Crystal, System, Method, Remark, Result
"Hf(OEt)4 adsorbed on Si(100)-(2×1), with one OH and one H on each dimer, and every OH on the same side of the row", "coverage 0.42 per nm², intact", r2SCAN+rVV10, "partly dissociated, with a bond stretched by over 18%; a bond of the surface opens", net Bader charge on the adsorbate -0.11 e; vacuum level shift on adsorption -0.13 eV
SiH on SiCl/Mo(110) at a precoverage of 7.1 SiCl/nm², 1.12 nm² cell, rev-vdW-DF2, -, net Bader charge on the adsorbate -0.08 e; work function change on adsorption -0.08 eV; highest harmonic wavenumber of the adsorbate 2162 cm-1
CH3CHCHC adspecies on the Si termination of tetragonal WSi2(112), -, rev-vdW-DF2, -, net Bader charge on the adsorbate -2.19 e; work function change on adsorption (one adsorbate per 1.24 nm²) -0.34 eV; highest harmonic wavenumber of the adsorbate 3008 cm-1
fluorine adatom on boron-precovered rhodium (111) (23.8 × 10¹⁴ B atoms/cm²), 1.01 nm² cell, rev-vdW-DF2, the surface itself rearranges; the layer has a lower arrangement that the search missed, net Bader charge on the adsorbate -0.84 e; work function change on adsorption 0.18 eV; highest harmonic wavenumber of the adsorbate 749 cm-1
adsorbed CH3CH(CH3)NCHCNCH(CH3)CH3 on Si-terminated CoSi2(111), -, rev-vdW-DF2, -, net Bader charge on the adsorbate -1.11 e; work function change on adsorption (one adsorbate per 1.49 nm²) -1.19 eV; highest harmonic wavenumber of the adsorbate 3042 cm-1
"atomic F adsorbed on fluorinated monoclinic ZrO2(-111), with 18.0 F per nm²", coverage 0.75 per nm², r2SCAN+rVV10, "the surface is metastable, as it has a lower form; a bond of the surface opens", net Bader charge on the adsorbate -0.72 e; vacuum level shift on adsorption -0.35 eV; magnitude of the adsorbate's Hirshfeld spin moment 0.01 μB
AlHCp adsorbed on Al/Ni-terminated NiAl(110), -, rev-vdW-DF2, "some starts fell apart, so it may be short-lived", net Bader charge on the adsorbate 0.20 e; work function change on adsorption (one adsorbate per 0.94 nm²) -0.66 eV; highest harmonic wavenumber of the adsorbate 3152 cm-1
Al(Me-amd)(C2H5) adsorbed on Al/Co-terminated CoAl(110), "Me-amd: N,N'-dimethylacetamidinate", rev-vdW-DF2, -, net Bader charge on the adsorbate 0.54 e; work function change on adsorption (one adsorbate per 0.91 nm²) -1.23 eV; highest harmonic wavenumber of the adsorbate 3037 cm-1
Rh(Me-amd)(CO) adsorbed on Al/Rh-terminated RhAl(110), "Me-amd: N,N'-dimethylacetamidinate", rev-vdW-DF2, -, net Bader charge on the adsorbate -1.29 e; work function change on adsorption (one adsorbate per 1.01 nm²) -0.97 eV; highest harmonic wavenumber of the adsorbate 3098 cm-1
CO(ad) on Ru(10-15) precovered with the same species at an areal density of 8.9 nm⁻², 1.35 nm² cell, rev-vdW-DF2, "the layer rearranges into a higher form than its reference, and a lower one may exist; the search may have missed a lower arrangement of the layer", net Bader charge on the adsorbate -0.74 e; work function change on adsorption -0.10 eV; highest harmonic wavenumber of the adsorbate 1203 cm-1
CH3C adsorbed on Si-terminated ZrSi2(021) (axes c < a < b), -, rev-vdW-DF2, -, net Bader charge on the adsorbate -1.69 e; work function change on adsorption (one adsorbate per 0.92 nm²) -0.39 eV; highest harmonic wavenumber of the adsorbate 2990 cm-1
Y(MeCp)3 adsorbed on bare Cu(111), "coverage 0.67 per nm², intact", r2SCAN+rVV10, -, net Bader charge on the adsorbate 0.10 e; work function change on adsorption -1.24 eV
Cu(vtms) adsorbed on Al-terminated θ-CuAl2(001), "vtms: vinyltrimethylsilane, SiC5H12", rev-vdW-DF2, -, net Bader charge on the adsorbate -0.74 e; work function change on adsorption (one adsorbate per 1.46 nm²) -0.25 eV; highest harmonic wavenumber of the adsorbate 3091 cm-1
adsorbed Al(C2H5)3I on Al-terminated Al3Ta(110), -, rev-vdW-DF2, -, net Bader charge on the adsorbate -0.84 e; work function change on adsorption (one adsorbate per 1.4 nm²) 0.49 eV; highest harmonic wavenumber of the adsorbate 2996 cm-1
"octamethylcyclotetrasiloxane adsorbed on hydroxylated α-Al2O3(0001), with 15.3 bridging OH per nm²", "coverage 0.73 per nm², intact", r2SCAN+rVV10, -, net Bader charge on the adsorbate -0.01 e; vacuum level shift on adsorption -0.14 eV
"GaMe3 adsorbed on fluorinated bixbyite Y2O3(111), with 3.1 bridging F per nm²", "coverage 0.52 per nm², intact", r2SCAN+rVV10, -, net Bader charge on the adsorbate -0.11 e; vacuum level shift on adsorption 0.17 eV
SiClI on the Mo/Si-terminated (110) surface of tetragonal MoSi2, -, rev-vdW-DF2, "some starts fell apart, so it may be short-lived", net Bader charge on the adsorbate -0.32 e; work function change on adsorption (one adsorbate per 1.25 nm²) 0.30 eV; highest harmonic wavenumber of the adsorbate 488 cm-1
acac adsorbed on Co/Si-terminated CoSi(100), acac: acetylacetonate, rev-vdW-DF2, -, net Bader charge on the adsorbate -1.44 e; work function change on adsorption (one adsorbate per 1.17 nm²) -0.52 eV; highest harmonic wavenumber of the adsorbate 3064 cm-1
CoCp(CO)2 adsorbed on bare bixbyite In2O3(111), "coverage 0.56 per nm², intact", r2SCAN+rVV10, -, net Bader charge on the adsorbate 0.06 e; vacuum level shift on adsorption -0.83 eV
"Hf(OtBu)4 adsorbed on W(110), with half a layer of O in threefold hollows (2×1)", "coverage 0.59 per nm², intact", r2SCAN+rVV10, "at best metastable, as a reacted form is lower in r2SCAN+rVV10", net Bader charge on the adsorbate 0.07 e; work function change on adsorption -0.82 eV
"AlH3(NMe3) adsorbed on Ir(111), with a quarter layer of O in fcc hollows (2×2)", "coverage 0.98 per nm², intact", r2SCAN+rVV10, "at best metastable, as a reacted form is lower in r2SCAN+rVV10", net Bader charge on the adsorbate 0.11 e; work function change on adsorption 0.67 eV
Ta(N(CH3)2)(NH3) adsorbed on N-terminated ε-TaN(10-11), -, rev-vdW-DF2, -, net Bader charge on the adsorbate 0.99 e; work function change on adsorption (one adsorbate per 1.12 nm²) -1.34 eV; highest harmonic wavenumber of the adsorbate 3437 cm-1
SiCl4(ads) on clean Co(0001), "coverage 1.19 per nm², intact", r2SCAN+rVV10, "at best metastable, as a reacted form is lower in r2SCAN+rVV10", net Bader charge on the adsorbate -0.04 e; work function change on adsorption -0.59 eV; magnitude of the adsorbate's Hirshfeld spin moment 0.04 μB
"Ta(NtBu)(NEt2)3 adsorbed on Si0.5Ge0.5(100)-(2×1), with one H on each dimer atom", "coverage 0.41 per nm², intact", r2SCAN+rVV10, one random arrangement of the alloy, net Bader charge on the adsorbate -0.03 e; vacuum level shift on adsorption -0.16 eV